Simulation summary

1. the gas-phase dissociative ionization e⁻ + PdCp(NH2) → PdCp + NH2⁺ + 2 e⁻: CCSD(T)//ωB97X-D3(BJ) (remark: not checked against measurements; some of this molecule's thresholds have a large triples correction; a structure keeps a stray imaginary mode) thermochemical threshold at 0 K 13.62 eV
2. bare anatase TiO2(101), surface Ti atom (bonded to 5 O, and to N of the adsorbate; 0.7 Å below the adsorbate-free surface's top heavy atom; one of 2 alike) beside intact adsorbed SiMe2(NMe2)2, coverage 0.86 per nm²: PBEsol ΔSCF on r2SCAN+rVV10 geometries (remark: its lab check passed, but had no case like this; less sure, as electrons probably drifted into a level that the hole pulls down; less sure for a transition metal in a compound) titanium 2p3/2 core-electron binding energy shift (ΔCEBE) from the same level in the substrate -0.10 eV
3. GaAs (gallium arsenide), O_As–Ga_As complex, charge +1: r2SCAN (remark: such values missed their lab check; the ground state's spin is unsure; one k-point can split like atoms by about 0.3 eV) ΔEB(As 3d) w.r.t. perfect bulk (initial-state approx., 1 atom, 3.2 Å from defect center) 0.50 eV, initial-state As 3d BE shift vs. pristine bulk (one atom at 3.3 Å from the defect center, lower-valued of 2 distinct environments there) 0.02 eV, initial-state ΔEB(As 3d) w.r.t. perfect crystal (one atom at r = 3.3 Å from defect center, higher-valued of 2 site types at this r) 0.11 eV, ΔEB(As 3d) w.r.t. perfect bulk (initial-state approx., 1 atom, 4.2 Å from defect center) 0.15 eV, ΔEB(As 3d) w.r.t. perfect bulk (initial-state approx., 1 atom, 4.6 Å from defect center) 0.32 eV, initial-state As 3d BE shift vs. pristine bulk (one atom at 5.0 Å from the defect center, lower-valued of 2 distinct environments there) 0.10 eV
4. alpha-Al2O3 in R-3c, interstitial W, net spin 1 μB at charge +3 and 2 μB at charge +2, in a metastable form at charge +3: HSE06 (remark: one charge is never the lowest (negative U); the same atoms are lower as another defect; such energies were too low in their lab check) vertical luminescence energy for conduction-band electron capture, initial defect charge +3 3.83 eV, vertical photoionization energy for electron emission from charge state +2 6.09 eV, vertical emission energy for recombination of a valence band hole with the defect in charge state +2 2.03 eV, vertical excitation energy from the VBM to the defect level, initial charge state +3 4.29 eV
5. AlN (aluminum nitride), B_Al–B_Al complex, charge -1, spin 1/2, about C1 symmetry, nucleus: Al with 4 N at 1.90 to 1.96 Å, 3.06 Å from the atom with the most spin: HSE06 (remark: this charge is never the stable one; the isotropic part lacks core polarization) ²⁷Al principal hyperfine constant Aii (smallest in magnitude) 28.0 MHz, aluminum-27 A-tensor principal value ranked second by magnitude 28.6 MHz, largest-magnitude principal component of A(²⁷Al) 33.5 MHz
6. surface reaction RhH(CO)4(ads) + H(ads) → Rh(CO)4(ads) + H2(ads) on Rh(111) bearing 9.9 preadsorbed H per nm², 1.01 nm² cell: optB88-vdW//rev-vdW-DF2 (remark: the same calculation in rev-vdW-DF2 missed its lab check on clean surfaces' barriers; an adsorbed state may be short-lived; it may split as it lands; the path may rise further; only an estimate, as no saddle converged) ETS − EIS, with the reactants adsorbed separately as the initial state 0.59 eV
7. Ge(111), with one H on each top Ge atom, etch step (*Ge)GeF3 + H2O(g) → *GeH + GeF3(OH)(g) (H2O breaking the last Ge-Ge back bond), 1.25 nm² cell: r2SCAN+rVV10 (remark: its k-points omit Γ, so the gap may be too wide) calculated initial thin-slab band gap including surface states 1.48 eV, calculated electronic band gap of the thin slab in the transition structure, with surface states included 1.47 eV, calculated gap between the highest occupied and lowest unoccupied levels of the thin slab, surface states included, after the step and loss of any gaseous product 1.49 eV
8. the aqueous conversion of [Ba(C6H4O2)(H2O)6] (distorted dodecahedral, singlet, ligand bound by 2 phenolic O) to [Ba(C6H4O2)(H2O)5] (capped trigonal prismatic, singlet, ligand bound by 2 phenolic O), balanced by liquid water; ligand, in any protonation state: catecholate: r2SCAN-D4/SMD//B3LYP-D4 with no outer waters (remark: not checked against measurements) standard Gibbs free energy change at 25 °C -0.7 kJ/mol
9. 4H-SiC in P63mc, B on Si's site next to Be on Si's site, 4H polytype, charge 0, spin 1/2, on the hexagonal site of Si and the hexagonal site of Si, about C1 symmetry, nucleus: Si with 4 C at 1.86 to 1.93 Å, 1.86 Å from the atom with the most spin: HSE06 (remark: the cell is far too small for this state) Voronoi spin population of the atom 0.002 electrons, s-orbital spin population in the atom's PAW sphere -0.001 electrons, d contribution to the site's PAW-sphere spin magnetisation 0.004 electrons
10. reaction MoHCp(CO)3* + O* → MoH(cyclo[CCHCHCHCH])(CO)3* + OH* on Mo(110) precovered with 11.4 O per nm², 1.75 nm² cell: harmonic transition-state theory on RPBE//rev-vdW-DF2 (remark: a bond is so stretched that an adsorbate may be little more than its pieces; it may split as it lands; the layer rearranges into a lower form than its reference; the layer has a lower arrangement that the search missed; the barrier may be far too high, as the path may not begin at the reactant's lowest pose; the layer rearranges into a higher form than its reference, and a lower one may exist; may be too fast, as any rise to the separated fragments isn't counted) common logarithm of the rate constant of the forward reaction in s⁻¹ per site, at 200 °C and unit coverages -16.2, common logarithm of the rate constant of the forward reaction in s⁻¹ per site, at 300 °C and unit coverages -11.2, common logarithm of the rate constant of the forward reaction in s⁻¹ per site, at 400 °C and unit coverages -7.7
11. H/Si(100)-(2×1) with H-Si-Si-H dimers, etch step (*Si)2(*SiH)SiH + HCl(g) → (*Si)2SiHCl + *SiH2 (HCl breaking the Si-Si dimer bond; biaxially strained by +2%), 1.23 nm² cell: rev-vdW-DF2//r2SCAN+rVV10 (remark: not checked against measurements) energy change on adsorption of the intact reactant (negative if bound) -0.21 eV
12. V-doped SiGe (F-43m, 7.3×10²⁰ cm⁻³, 3.12% of Si sites substituted), ordered alloy, periodic array of neutral dopants, at the undoped r2SCAN lattice, no spin-orbit coupling: HSE06 on r2SCAN geometries (remark: this method missed its lab check) optical mass m_opt of the pristine host in the rigid-band approximation (RBA) at equivalent hole doping 0.323 m_e, rigid-band unscreened plasma energy of the pristine host at equal hole density 1.77 eV
13. zinc-blende CdTe in F-43m, F on Te's site, net spin 1 μB at charge 0 and 0 μB at charge -1: DD-r2SCAN (remark: one charge is never the lowest (negative U); it has rearranged away from the named sites; such values missed their lab check) Franck–Condon shift dFC in charge state 0, from the geometry of charge state -1 0.53 eV, Franck–Condon shift dFC in charge state -1, from the geometry of charge state 0 0.74 eV
14. XeF2 adsorption on fluorinated rutile-phase SnO2(110) (4.7 F_t and 4.7 F_br per nm²), coverage 0.78 per nm², intact: r2SCAN+rVV10 closest-contact distance between adsorbate F and surface Sn atoms not bonded to each other 2.98 Å, largest change in Xe-F bond length on adsorption 0.035 Å
15. Ta2AlC (tantalum aluminum carbide) in P63/mmc, hexagonal, B_i diffusion, at rest B takes a site of C and pushes that atom out: PBEsol on rescaled r2SCAN geometries (remark: not checked against measurements; the lowest interstitial has a host atom off its site, which may take a high barrier to reach; in the undisturbed crystal it would dissolve less, bind to vacancies more strongly and perhaps move faster; reaching this path from the most stable site may cost more) migration barrier for 3D diffusion without ZPE correction 4.05 eV, energy barrier to diffusion in 3D with zero-point vibrational energy from r2SCAN 4.02 eV
16. B1 N1 in F-43m, cubic, Ti replacing B at a full screw dislocation, Burgers vector 1/2⟨110⟩, line along ⟨110⟩, lowest core structure found, one defect per 10.2 Å of line: r2SCAN shortest interatomic distance from Ti in the bulk crystal (charge state +1) 1.81 Å, Lowdin charge of Ti, bulk defect in charge state +1 1.31 e
17. reaction HCl + Si(OH)3(OIn(OH)2(H2O)) → Si(OH)4 + InCl(OH)2(H2O) in aqueous solution, undissociated molecules at 1 mol/L in pure water, no explicit solvent: LC-ωPBE-D3(BJ)/SMD//B3LYP-D4 (remark: checked against only a few measurements) ΔG of reaction (25 °C) -74.0 kJ/mol
18. Ru2Al3 in I4/mmm, free-standing 0.63 nm diameter [110] nanowire, 10 atoms per repeat, as Al6Ru4: PBEsol on rescaled r2SCAN geometries (remark: not checked against measurements) energy per atom relative to the bulk crystal at 0 K 1.398 eV per atom, excess energy normalized by the nominal surface area at 0 K 2.61 J/m2
19. zinc-blende ZnS in F-43m, cubic, N_S: HSE06 (remark: a charge may not be stable; a lower state may be missing; a further charge may be stable; not checked against measurements) maximum stable charge state 2 e
20. a-InZnO (In:Zn = 1:3), O atom (bonded to 1 In and 3 Zn; 3.00 Å from the defect) at an O vacancy holding one H (charge -1; as H on metal; the missing O was bonded to 1 In and 3 Zn; nearest metals In at 1.5 Å, Zn at 1.8 Å, Zn at 1.9 Å, Zn at 2.2 Å and In at 3.3 Å): HSE06 on r2SCAN geometries (remark: such values missed their lab check; a learned potential made the glass; it may ionize in a larger cell; metals trap two of the electrons, and in HSE06 such forms are almost never as stable as charge +1) C_Q(¹⁷O) -2.77 MHz
21. Mn at the coincidence interface of Ir(111) with N-terminated wurtzite AlN(000-1), one solute atom per 0.77 nm², matched at 4:3 surface cells, rotated by 30°, AlN strained by 1% and 1%: PBEsol (remark: the same calculation in r2SCAN missed its lab check; an idealized interface, with no sites tried inside the AlN; the fracture surfaces are metastable) Rice-Wang change in work of separation per solute atom, solute on the Ir fracture surface (negative if embrittling) -0.05 eV
22. V2N (vanadium nitride) in P-31m, trigonal, B_i, another low site, B next to 6 V and 2 N, 1.96 Å from the nearest ideal V site: PBEsol on rescaled r2SCAN geometries (remark: not checked against measurements; the lowest interstitial has a host atom off its site, which may take a high barrier to reach) energy relative to the most stable r2SCAN site (B with 6 V and 1 N neighbors, host N displaced off the lattice sites) excluding zero-point energy 0.10 eV
23. otherwise H-covered Si0.25Ge0.75(001)-2×1, gain peak (mostly the symmetric stretch of H bonded to B and Si) in the infrared difference spectrum (after less before, reacting groups only, field normal to the surface, 20 cm-1 line width) of the step B2H6(g) → BH3* + BH3(g) (at the two atoms of one dimer (bare Si and bare Si)), 2.5 nm² cell: r2SCAN+rVV10 (remark: the product may have lower forms) ν̃_harm 1715 cm^-1
24. non-crystalline InGaZnO4 formed by cooling at 3 kelvin per picosecond, Ga atom (with a share of the trapped electrons; neighbours O at 1.88, 1.89 and 1.92 Å; nearest metal Ga at 2.60 Å; 1.68 Å from the defect) at an O vacancy with one H 3.7 Å away (charge -1; as H on metal; the missing O was bonded to 1 In, 1 Ga and 2 Zn; the metals nearest to the vacant site are Ga at 1.2 Å, Ga at 1.7 Å, Ga at 2.8 Å, Zn at 3.0 Å and In at 3.3 Å): LAK ΔSCF on r2SCAN geometries (remark: not checked against measurements; a learned potential made the glass; it may ionize in a larger cell; metals trap two of the electrons, and in HSE06 such forms are almost never as stable as charge +1; without the cell's charged background, about 0.2 eV higher per unit of positive charge) ΔEB(Ga 2p) with respect to the pristine-film Ga average -1.01 eV
25. reaction Al(C2H5)(dmap)* → Al(dmap)* + C2H5* on Al-terminated Ni2Al3(10-11), dmap: 1-dimethylamino-2-propoxide: r2SCAN+rVV10//rev-vdW-DF2 (remark: the same calculation in rev-vdW-DF2 missed its lab check) activation barrier relative to the adsorbed reactant 0.85 eV
26. NiF2(110), reaction NiBr* + F* + HBr(g) → NiBr2* + HF(g) at a top Ni atom (originally bonded to 5 F), 1.20 nm² cell: RPBE//r2SCAN+rVV10 (remark: not checked against measurements; a state may be metastable) reaction energy of ligand uptake -0.33 eV
27. tin on the silicon site near the Si4O5N2/silicon(001) interface, 1.2 Å into the amorphous Si4O5N2 from interface 2, at a site bonded to 1 N + 3 O: TASK (remark: one site in one model; shallow levels aren't counted; includes a wider rearrangement of the stack) stable charge state throughout the Si band gap 0.00 e
28. F_N near the Al2O3/GaN(0001) interface, 0.4 Å into the GaN from interface 1, the Ga face, (0001), of GaN against Al2O3: HISS (remark: one site in one model; a metastable level in HSE06; includes a wider rearrangement of the stack; the same calculation in HSE06 missed its lab check) thermodynamic charge transition level ε(+1/0) referenced to the GaN valence band maximum 2.24 eV, thermodynamic charge transition level ε(-1/-2) referenced to the GaN valence band maximum 3.52 eV
29. amorphous In-Ga-Zn-O (In:Ga:Zn = 1:4:1), Ga atom (bonded to 4 O at 1.83 to 1.87 Å) (the lower in coupling of 2 such), defect-free, quenched sample 8: r2SCAN with semicore states (remark: such values missed their lab check; a learned potential made the glass) ⁷¹Ga NMR quadrupolar coupling parameter C_Q -14.3 MHz
30. model 2 of the amorphous SiO2/amorphous InGaZnO4 heterostructure, O atom (bonded to 1 Zn at 1.93 Å and 2 In at 2.06 Å; 2.7 Å from the defect's centre; 2.8 Å into the amorphous InGaZnO4 from the interface) at a Ga vacancy with added H (charge -2; 1.1 Å into the amorphous InGaZnO4 from the interface) in a stack: HSE06 ΔSCF (remark: atoms' shifts narrowly missed their lab check; one small model of the interface; includes a wider rearrangement of the stack; atoms move off their sites) oxygen 1s binding energy minus its average over the interior of the amorphous InGaZnO4 lacking the defect -1.02 eV
31. antiparallel bilayer of boron phosphide on MoS2 sliding from AbA Ba to AbA Cb stacking, sites lettered from the bottom, anions in capitals, strained to a common lattice: optB86b-vdW (remark: not checked against measurements; this method probably binds layers somewhat too strongly) interlayer binding energy (in AbA Cb stacking) 25.49 meV/Å², sliding barrier (out of AbA Cb stacking) 28.65 meV per unit cell, sliding barrier per area (out of AbA Cb stacking) 3.257 meV/Å², sliding barrier (out of AbA Ba stacking) 0.31 meV per unit cell
32. Ru-Ti compound RuTi in Pm-3m, cubic, Na impurity, rich limits set by the pure elements or spontaneous vacancies, ignoring other compounds: optB86b-vdW on r2SCAN geometries (remark: the same calculation in r2SCAN missed its lab check; may not be converged with the cell's size; this route is in doubt) equilibrium activation energy for diffusion by the Ti vacancy mechanism, relative to its most stable site (Ru-rich limit) 4.90 eV, activation energy for Ti-vacancy-mediated diffusion at equilibrium under Ti-rich conditions, referenced to the most stable site 7.18 eV